{"formula": "KLaTc2O6", "sg": "No. 155", "xc": "DFT-r2SCAN", "E_f [eV atom⁻¹]": -2.29}
{"formula": "MnAl2", "sg": "I41/amd", "xc": "DFT-r2SCAN", "net magnetic moment μ [μB per atom]": 0.94}
{"formula": "LaFe4Al8", "sg": "P1", "case": "(1-10) surface", "xc": "DFT-r2SCAN", "surface energy [J m-2]": 1.47}
{"formula": "Cu6ZnSn", "sg": "No. 123", "xc": "DFT-r2SCAN", "density [g cm⁻³]": 8.04, "energy relative to competing phases [meV atom⁻¹]": 251, "cohesive energy per atom [eV atom⁻¹]": 3.30, "total DOS at the Fermi energy [per eV per atom]": 0.30}
{"formula": "ZnGeSiO5", "sg": "No. 15", "xc": "DFT-r2SCAN", "net magnetic moment μ [μB per atom]": 0.00}
{"formula": "LaY2H6", "sg": "No. 139", "xc": "DFT-r2SCAN", "E_f [eV atom⁻¹]": -0.77}
{"formula": "Cu3Co9O16", "sg": "No. 21", "xc": "r²SCAN+U", "B0 [GPa]": 212}
{"formula": "SrLa5Ni2N6", "sg": "No. 123", "xc": "DFT-r2SCAN", "B0 [GPa]": 119}